First-principles data

Task: estimate the PBEsol result for Au₂BBaP (I4mm, No. 107) (remark: without LO-TO splitting).
Answer: top zone-centre optical mode 783 cm⁻¹

Task: estimate the r2SCANh result for ordered Mg₀.₂₅Cd₀.₇₅O (Cmmm, No. 65).
Answer: calculated VBM–CBM gap 1.21 eV

Task: estimate the PET-MAD-S 1.6 (machine-learned potential) result for ScAuPb (F-43m) (remark: without LO-TO splitting).
Answer: top zone-centre optical mode 185 cm⁻¹

Q: What does HSE06 give for Li4SO3H4 (Pm)?
A: The largest normal-mode wavenumber at the simulation cell's Brillouin-zone center is 3783 cm⁻¹.